Q: What does PBEsol give for Hf3ZrO (space group Pm-3m)?
A: The directionally averaged bare plasma frequency is 4.866 eV, the orientation-averaged ρλ product is 10.65 10⁻¹⁶ Ω m², the polycrystalline Poisson's ratio ν (Hill average) is 0.271, the polycrystalline P-wave velocity is 4.579 km/s, the transverse acoustic velocity v$_T$ in polycrystalline form is 2.568 km/s and the Debye temperature Θ$_D$ from the average sound velocity is 325.9 K.

Task: estimate the r2SCAN result for Ru$_5$Ir (space group P$\bar{6}$2m, No. 189).
Answer: directionally averaged bare plasma frequency 7.741 eV, in-plane Drude plasma frequency 7.403 eV, c-axis Drude plasma frequency 8.376 eV, orientation-averaged ρλ product 5.266 10⁻¹⁶ Ω m², ab-plane ρ × λ 5.696 10⁻¹⁶ Ω m² and ρλ figure of merit for c-axis transport 4.575 10⁻¹⁶ Ω m²